Calculated properties

* SbSeI (antimony selenoiodide) (No. 62), neutral Se antisite on the I site (Se_I), 24-atom host supercell: PBE+D3(BJ) total spin moment m_s of the cell 0.997 μB, maximum site-projected spin moment 0.266 μB
* wurtzite gallium nitride, C atom occupying a N lattice site (C_N), 1 out of 18: PBE+D3(BJ) (remark: doubtful: the moment doesn't fit the electron count, so bands are partly filled on this k-mesh) total spin moment m_s of the cell 0.777 μB, maximum site-projected spin moment 0.146 μB